Crystal & System & Functional & Result \\
\hline
the fourth transition state in the aqueous cleavage of the Si-O bond of SiF3-OHf(OH)3 (a cluster model of a silicate of Hf) by water (helped by H3PO4) & 3 further explicit waters, etchant at 1 mol/L, associative path; at this point: H transfer & B3LYP-D4/C-PCM & Si–O_LG distance (LG: leaving group) 1.902 Å; unsigned wavenumber of the imaginary mode 401 cm-1 \\
protolysis SiH3N(CH3)2 + CH3CH2OH → SiH2(N(CH3)2)(OCH2CH3) + H2 (gas phase) & - & ωB97X-D3(BJ) & interatomic distance R(Si-O) of the newly created bond in the first product 1.65 Å; Si–O Mayer bond order in the first product (new bond) 1.15; q_Hirshfeld(Si) in product 1 0.40 e; interatomic distance for the second product's new H-H bond 0.76 Å; Mayer bond order of the newly formed hydrogen–hydrogen bond in the second product 1.00 \\